Computed values

| formula | symmetry | system | theory | result |
|---|---|---|---|---|
| Ti4ZnCdCa2O12 | Pmmn | - | r²SCANh | calculated fundamental gap including spin–orbit effects 3.53 eV; crystallographic density D_x 4.97 g/cc; decomposition energy ΔE_d (compound minus competing phases) 27 meV atom⁻¹ |
| CdGe6Te7 | R3 | temperature: 600, carriers: holes, doping: 19 | r²SCAN's bands with HSE06's correction to the gap (with spin-orbit coupling) | calculated fundamental gap including spin–orbit effects 0.42 eV |
| Al2Sc5LuLa8O24 | P-1 | - | hybrid DFT (HSE06) | calculated fundamental gap including spin–orbit effects 5.83 eV |
| Cs5OsTa4OF29 | P1 | - | hybrid DFT (HSE06) | calculated fundamental gap including spin–orbit effects 2.44 eV |
| Ti12La14O45 | P1 | - | r²SCANh | calculated fundamental gap including spin–orbit effects 4.02 eV; crystallographic density D_x 6.17 g/cc; decomposition energy ΔE_d (compound minus competing phases) 34 meV atom⁻¹ |
| β-antimony tribromide | - | - | derived from HSE06 and from r²SCAN's bands fitted to HSE06's (with spin-orbit coupling) | calculated fundamental gap including spin–orbit effects 3.72 eV |
| hafnium oxysulfide | P2_13 | temperature: 300, carriers: holes, doping: 19 | r²SCAN's bands with HSE06's correction to the gap (with spin-orbit coupling) | calculated fundamental gap including spin–orbit effects 3.89 eV |
| Ga3TlO6 | Cm | temperature: 300, carriers: electrons, doping: 19 | r²SCAN's bands with HSE06's correction to the gap (with spin-orbit coupling) | calculated fundamental gap including spin–orbit effects 2.66 eV |
| PdBe2S3 | P-4m2 | - | hybrid DFT (HSE06) | calculated fundamental gap including spin–orbit effects 2.27 eV; decomposition energy ΔE_d (compound minus competing phases) 9 meV atom⁻¹ |
| Lu2TeS2 | Immm | gap: HSE06, wavelength: 589, thickness: 500 | HSE06 (with r²SCAN's spin-orbit coupling added) | calculated fundamental gap including spin–orbit effects 2.30 eV; calculated direct–fundamental bandgap difference ΔE_g with spin-orbit coupling (SOC) 0.46 eV |
| Hf3ScNi3TlTe8 | P3m1 | - | hybrid DFT (HSE06) | calculated fundamental gap including spin–orbit effects 0.49 eV |
| ordered In0.125Al0.875N | Cm | - | hybrid DFT (HSE06) | calculated fundamental gap including spin–orbit effects 4.56 eV; crystallographic density D_x 3.94 g/cc; decomposition energy ΔE_d (compound minus competing phases) 54 meV atom⁻¹ |